Simulation summary

crystal  space group  system  theory  remark  result
Nb3TeI7  P3m1, no. 156  ultrathin sheet, 1 layer  rVV10  doubtful  valence band maximum below the vacuum level 4.9 eV
Hf3Au2CuAl3  P31m  neutral Al vacancy, 27-atom cell, from the pure elements  r2SCAN-L  doubtful: it includes the strain energy of another functional's geometry  formation energy E_f 2.1 eV
KInGe2O6 (001) surface  C2/c, no. 15  10.9 Å film  r²SCAN  -  valence band maximum below the vacuum level 6.2 eV
In2CrAlO6  R3, no. 146  -  AM05  -  computed max. energy gap near EF 1.257 eV; computed E_LUMO − E_HOMO 0.697 eV
G-phase MnAl12  -  Nb substituting for Mn, 1 in 4  r²SCAN  -  average DOS within approximately ±0.4 eV of the Fermi level 0.309 states/eV per atom
Mn4Co6SiGe  Amm2, no. 38  -  r²SCAN  -  average distance between Ge and its 8 nearest neighbours 2.436 Å
CaIrGa6  P4/mmm, no. 123  -  SCAN+rVV10  -  average DOS within approximately ±0.4 eV of the Fermi level 0.320 states/eV per atom
ilmenite-type MgTiO3  -  Cd substituting for Ti, 12.5% Cd  r²SCAN  -  total magnetic moment per cell 2 Bohr magnetons; maximum spin magnetic moment on a single atom 0.367 Bohr magnetons
ordered Zr0.625Ti0.375N  P2/m, no. 10  neutral Zr antisite on the Ti site (site 2 of 3), 32-atom cell, from the pure elements  HSE  doubtful: it includes the strain energy of another functional's geometry  formation energy E_f -0.2 eV
YAg5  F-43m, no. 216  In substituting for Ag (6-fold site), 1 in 20  MS1  doubtful: it includes the strain energy of another functional's geometry  substitution energy E_sub -0.4 eV
Au2Sn3 (0001) surface  P6_3/mmc, no. 194  6.6 Å film  r²SCAN  -  γ_surf 0.6 J/m²
Ba2LaTaO6  R-3, no. 148  Re substituting for Ta, 1 in 4  GGA-PBEsol  -  total magnetic moment per cell 2 Bohr magnetons; maximum spin magnetic moment on a single atom 0.958 Bohr magnetons
RhPtNiGa  F-43m  -  GGA-PBEsol  without LO-TO splitting  highest optical phonon frequency at Γ 216 cm^-1
kotulskite (PdTe)  P6_3/mmc, no. 194  -  LDA (VWN)  -  average DOS within approximately ±0.4 eV of the Fermi level 0.525 states/eV per atom
Zr2MoB6  P6/mmm, no. 191  neutral B-site vacancy, 27-atom cell  LAK  -  average DOS within approximately ±0.4 eV of the Fermi level 0.272 states/eV per atom
MnFe3Ni2 (110) surface  P4mm, no. 99  4.0 Å film  HSE12s  doubtful: it includes the strain energy of another functional's geometry  γ_surf 1.6 J/m²
NbZn  P4/nmm, no. 129  -  GGA-PBEsol  -  average DOS within approximately ±0.4 eV of the Fermi level 0.830 states/eV per atom; C11 167.2 GPa; C12 145.3 GPa; C13 85.86 GPa; C33 219.6 GPa; C44 -1.65 GPa
hexagonal MnCoGe  -  Fe substituting for Mn, 8.33% Fe  r2SCAN+rVV10  -  average DOS within approximately ±0.4 eV of the Fermi level 0.485 states/eV per atom; spin polarisation near the Fermi level -12.89 %; total magnetic moment per cell 51.23 Bohr magnetons; maximum spin magnetic moment on a single atom 3.663 Bohr magnetons
BaMg3 (0001) surface  P6_3/mmc, no. 194  8.0 Å film  r²SCAN  -  average nearest-neighbour interatomic distance 3.274 Å; separation of the film's two opposite outermost atomic planes 6.110 Å; shortest nearest-neighbor distance 3.160 Å
ScGaAl4N6  P3m1  neutral Al vacancy (site 4 of 4), 36-atom cell  r²SCAN  -  total magnetic moment per cell 2.999 Bohr magnetons; maximum spin magnetic moment on a single atom 0.509 Bohr magnetons
ZrAuGaSn  Pmmm, no. 47  neutral Au-site vacancy, 32-atom cell, from the pure elements  PET-OMAD-S (machine-learned potential)  -  formation energy E_f 1.0 eV
Y3Zn4Ga4  C2/m  neutral O interstitial, 33-atom cell  GGA-PBEsol  -  average DOS within approximately ±0.4 eV of the Fermi level 0.259 states/eV per atom
Mg4Zn4SeTe7  Pmm2, no. 25  -  PET-OMat-S (machine-learned potential)  -  Hill shear modulus 16.65 GPa; Young's modulus E in the Hill approximation 43.71 GPa; maximum zone-centre phonon frequency ω_max of the modelled cell 292.3 cm^-1; energy relative to the composition-weighted average of Mg8SeTe7 and Zn8SeTe7 in their Pmm2 forms 14.22 meV/atom; Hill-averaged Poisson ratio 0.313; longitudinal sound speed in the polycrystalline material 3.711 km s⁻¹
ferroelectric LiNbO3  -  Ag substituting for Li, 1 in 8  mBEEF  doubtful: it includes the strain energy of another functional's geometry  substitution energy E_sub 4.4 eV